First-principles data

MgY3C (Pm-3m, No. 221), uniaxially strained by +3% along [110] by r2SCAN meta-GGA → density of states N(E) averaged over approximately E_F ± 0.2 eV 1.181 states/eV per atom, E(ε) − E(0) 6.471 meV per atom, σ (uniaxial, tension positive) 2.886 GPa
TaMoRu3Ag3 (P-6m2, No. 187) by HSE06 hybrid DFT → density of states N(E) averaged over approximately E_F ± 0.2 eV 0.597 states/eV per atom
CaCu2Si (R-3m, No. 166) by r2SCAN meta-GGA → density of states N(E) averaged over approximately E_F ± 0.2 eV 0.321 states/eV per atom, mean Fermi velocity ⟨v_F⟩ 7.103 10⁵ m/s, direction-averaged Drude plasma frequency 5.350 eV, ħω_p,ab 6.137 eV, c-axis Drude plasma frequency 3.248 eV, product of resistivity and electron mean free path, averaged over directions 14.41 10⁻¹⁶ Ω m²
Au2SiSb (R-3m) by DFT (PBEsol) → density of states N(E) averaged over approximately E_F ± 0.2 eV 0.399 states/eV per atom, mean Fermi velocity ⟨v_F⟩ 10.59 10⁵ m/s, direction-averaged Drude plasma frequency 8.415 eV, ħω_p,ab 8.734 eV, c-axis Drude plasma frequency 7.737 eV, product of resistivity and electron mean free path, averaged over directions 8.382 10⁻¹⁶ Ω m²
RuIrGa2 (Fm-3m, No. 225) by TM → density of states N(E) averaged over approximately E_F ± 0.2 eV 0.309 states/eV per atom
Zr2Al3 (P4/m, No. 83) by DFT (PBEsol) → density of states N(E) averaged over approximately E_F ± 0.2 eV 0.517 states/eV per atom
A15 V3Al, uniaxially strained by -0.75% along [110] by HSE06 hybrid DFT → density of states N(E) averaged over approximately E_F ± 0.2 eV 0.502 states/eV per atom, DOS spin polarization near E_F -58.81 %, maximum local spin moment 1.045 μ_B
LaNi4Ge (Cmmm, No. 65) by HSE12s+SOC → density of states N(E) averaged over approximately E_F ± 0.2 eV 0.446 states/eV per atom
OsPd5 (Cmmm, No. 65) by HSE06 hybrid DFT → density of states N(E) averaged over approximately E_F ± 0.2 eV 0.757 states/eV per atom, G_Hill 91.53 GPa, modulus of elasticity (Hill average) 239.8 GPa, VRH Poisson's ratio 0.310, longitudinal wave velocity of the polycrystalline aggregate 4.928 km s⁻¹, v_t (polycrystal) 2.587 km s⁻¹
CrFe4Pt (F-43m, No. 216) by DFT (PBEsol) (remark: doubtful) → density of states N(E) averaged over approximately E_F ± 0.2 eV 0.736 states/eV per atom, DOS spin polarization near E_F -7.38 %, G_Hill 123.0 GPa, modulus of elasticity (Hill average) 306.3 GPa, single-crystal elastic constant C11 341.0 GPa, single-crystal elastic constant C12 129.9 GPa
PtPd (P-6m2, No. 187) by r2SCAN meta-GGA → density of states N(E) averaged over approximately E_F ± 0.2 eV 1.849 states/eV per atom, mean Fermi velocity ⟨v_F⟩ 2.959 10⁵ m/s, direction-averaged Drude plasma frequency 6.585 eV, ħω_p,ab 7.381 eV, c-axis Drude plasma frequency 4.595 eV, product of resistivity and electron mean free path, averaged over directions 5.116 10⁻¹⁶ Ω m²
TiGe (P-6m2, No. 187) by r2SCAN meta-GGA → density of states N(E) averaged over approximately E_F ± 0.2 eV 0.448 states/eV per atom, DOS spin polarization near E_F 78.96 %, maximum local spin moment 1.042 μ_B
Rh2Pt (Immm, No. 71) by vdW-DF → density of states N(E) averaged over approximately E_F ± 0.2 eV 1.887 states/eV per atom, mean Fermi velocity ⟨v_F⟩ 3.438 10⁵ m/s, direction-averaged Drude plasma frequency 7.988 eV, product of resistivity and electron mean free path, averaged over directions 3.637 10⁻¹⁶ Ω m²
LaHfPd2Ga2 (P-3m1, No. 164) by HSE06 hybrid DFT → density of states N(E) averaged over approximately E_F ± 0.2 eV 0.618 states/eV per atom
Co3CuAl2 (P4mm), +3% biaxial strain in the (001) plane by DFT-LDA → density of states N(E) averaged over approximately E_F ± 0.2 eV 0.799 states/eV per atom, DOS spin polarization near E_F -33.43 %, maximum local spin moment 1.258 μ_B
CoPt2 (Immm) by r2SCAN-L → density of states N(E) averaged over approximately E_F ± 0.2 eV 0.866 states/eV per atom, mean Fermi velocity ⟨v_F⟩ 3.846 10⁵ m/s, DOS spin polarization near E_F -39.74 %, maximum local spin moment 2.028 μ_B
ZrMo2B2 (I4/mmm) by r2SCAN meta-GGA → density of states N(E) averaged over approximately E_F ± 0.2 eV 0.321 states/eV per atom, direction-averaged Drude plasma frequency 5.552 eV, ħω_p,ab 5.748 eV, c-axis Drude plasma frequency 5.138 eV, product of resistivity and electron mean free path, averaged over directions 11.43 10⁻¹⁶ Ω m², basal-plane ρλ 10.68 10⁻¹⁶ Ω m²
RuNiCuAl2 (I4mm, No. 107), uniaxially strained by +2.4% along [110], zero transverse strain by r2SCAN meta-GGA → density of states N(E) averaged over approximately E_F ± 0.2 eV 0.432 states/eV per atom, direction-averaged Drude plasma frequency 5.102 eV, product of resistivity and electron mean free path, averaged over directions 10.68 10⁻¹⁶ Ω m², E(ε) − E(0) 7.095 meV per atom, σ (uniaxial, tension positive) 7.341 GPa
MgZr3Pt2AuAl2 (Amm2) by TM → density of states N(E) averaged over approximately E_F ± 0.2 eV 0.399 states/eV per atom
BaMgAu (P4/nmm, No. 129) by WC (remark: doubtful: it relaxed to a cell whose proportions differ from the given one's by over 8%) → density of states N(E) averaged over approximately E_F ± 0.2 eV 0.741 states/eV per atom
W2GaP (P4mm, No. 99), at the lattice parameters of W2SiP by DFT-LDA → density of states N(E) averaged over approximately E_F ± 0.2 eV 0.294 states/eV per atom, mean Fermi velocity ⟨v_F⟩ 4.069 10⁵ m/s
Au2InPd2Sb (P-4m2, No. 115) by HISS → density of states N(E) averaged over approximately E_F ± 0.2 eV 0.375 states/eV per atom
W4Nb3 (R-3m, No. 166) by r2SCAN meta-GGA → density of states N(E) averaged over approximately E_F ± 0.2 eV 0.465 states/eV per atom
CoTe2 (Pnnm) by DFT-LDA → density of states N(E) averaged over approximately E_F ± 0.2 eV 0.871 states/eV per atom